{"formula": "amorphous Y0.7Al0.3O0.91N0.39/4H-SiC insulator-semiconductor interface", "xc": "r2SCAN", "remark": "a learned potential made the glass", "insulator density [g/cm³]": 4.47, "insulator's optical permittivity": 4.16}
{"formula": "amorphous Al2Hf2O7/GaN insulator-semiconductor interface", "xc": "r2SCAN", "remark": "a learned potential made the glass", "insulator density [g/cm³]": 6.54, "insulator's optical permittivity": 3.52}
{"formula": "amorphous Ta0.6Ge0.4O2.3 on 4H-SiC", "xc": "r2SCAN", "remark": "a learned potential made the glass", "insulator density [g/cm³]": 5.59, "insulator's optical permittivity": 3.33}
{"formula": "amorphous Al2Sn2O7/GaN insulator-semiconductor interface", "xc": "r2SCAN", "remark": "a learned potential made the glass", "insulator density [g/cm³]": 4.81, "insulator's optical permittivity": 3.38}
{"formula": "amorphous Si0.7La0.3O1.13N0.48 on 4H-SiC", "xc": "r2SCAN", "remark": "a learned potential made the glass", "insulator density [g/cm³]": 3.90, "insulator's optical permittivity": 3.31}
{"formula": "amorphous Al0.5Ta0.5O1.22N0.52 on GaN", "xc": "r2SCAN", "remark": "a learned potential made the glass", "insulator density [g/cm³]": 5.92, "insulator's optical permittivity": 4.11}
{"formula": "amorphous Al0.5Hf0.5O1.07N0.46/GaN insulator-semiconductor interface", "xc": "r2SCAN", "remark": "a learned potential made the glass", "insulator density [g/cm³]": 6.77, "insulator's optical permittivity": 4.16}
{"formula": "amorphous LaO0.91N0.39/GaN insulator-semiconductor interface", "xc": "r2SCAN", "remark": "a learned potential made the glass", "insulator density [g/cm³]": 5.76, "insulator's optical permittivity": 5.00}
{"formula": "amorphous Al0.5Y0.5O1.29N0.14/GaN insulator-semiconductor interface", "xc": "r2SCAN", "remark": "a learned potential made the glass", "insulator density [g/cm³]": 4.05, "insulator's optical permittivity": 3.42}
{"formula": "amorphous Si0.7Al0.3O1.85/GaN insulator-semiconductor interface", "xc": "r2SCAN", "remark": "a learned potential made the glass", "insulator density [g/cm³]": 2.29, "insulator's optical permittivity": 2.20}
{"formula": "amorphous Si0.8Sc0.2O1.16N0.5/4H-SiC insulator-semiconductor interface", "xc": "r2SCAN", "remark": "a learned potential made the glass", "insulator density [g/cm³]": 2.60, "insulator's optical permittivity": 2.92}
{"formula": "amorphous Si0.7P0.3O2.15/GaN insulator-semiconductor interface", "xc": "r2SCAN", "remark": "a learned potential made the glass", "insulator density [g/cm³]": 2.17, "insulator's optical permittivity": 2.10}
{"formula": "amorphous Al0.5Ga0.5O0.91N0.39/GaN insulator-semiconductor interface", "xc": "r2SCAN", "remark": "a learned potential made the glass", "insulator density [g/cm³]": 3.97, "insulator's optical permittivity": 3.52}
{"formula": "amorphous Si0.7Ge0.3O2 on GaN", "xc": "r2SCAN", "remark": "a learned potential made the glass", "insulator density [g/cm³]": 2.60, "insulator's optical permittivity": 2.22}
{"formula": "amorphous Hf0.8La0.2O1.9/GaN insulator-semiconductor interface", "xc": "r2SCAN", "remark": "a learned potential made the glass", "insulator density [g/cm³]": 8.18, "insulator's optical permittivity": 4.01}
{"formula": "amorphous La0.6Zr0.4O1.24N0.31/4H-SiC insulator-semiconductor interface", "xc": "r2SCAN", "remark": "a learned potential made the glass", "insulator density [g/cm³]": 5.83, "insulator's optical permittivity": 4.87}
{"formula": "amorphous Al0.5Ba0.5O1.07N0.12/GaN insulator-semiconductor interface", "xc": "r2SCAN", "remark": "a learned potential made the glass", "insulator density [g/cm³]": 4.28, "insulator's optical permittivity": 3.15}
{"formula": "amorphous Si0.6Al0.4O1.8/GaN insulator-semiconductor interface", "xc": "r2SCAN", "remark": "a learned potential made the glass", "insulator density [g/cm³]": 2.33, "insulator's optical permittivity": 2.23}
{"formula": "amorphous Zr0.6Ca0.4O0.97N0.42/4H-SiC insulator-semiconductor interface", "xc": "r2SCAN", "remark": "a learned potential made the glass", "insulator density [g/cm³]": 4.33, "insulator's optical permittivity": 4.60}
{"formula": "amorphous BPO4/GaN insulator-semiconductor interface", "xc": "r2SCAN", "remark": "a learned potential made the glass", "insulator density [g/cm³]": 1.81, "insulator's optical permittivity": 1.94}
{"formula": "amorphous Si0.7La0.3O1.35N0.34 on 4H-SiC", "xc": "r2SCAN", "remark": "a learned potential made the glass", "insulator density [g/cm³]": 3.71, "insulator's optical permittivity": 3.07}
{"formula": "amorphous Al0.5Zr0.5O1.07N0.46/4H-SiC insulator-semiconductor interface", "xc": "r2SCAN", "remark": "a learned potential made the glass", "insulator density [g/cm³]": 4.34, "insulator's optical permittivity": 4.42}
{"formula": "amorphous Al0.5Ti0.5O1.5N0.17 on GaN", "xc": "r2SCAN", "remark": "a learned potential made the glass", "insulator density [g/cm³]": 3.19, "insulator's optical permittivity": 3.92}
{"formula": "amorphous P2Zr2O9 on 4H-SiC", "xc": "r2SCAN", "remark": "a learned potential made the glass", "insulator density [g/cm³]": 3.29, "insulator's optical permittivity": 2.89}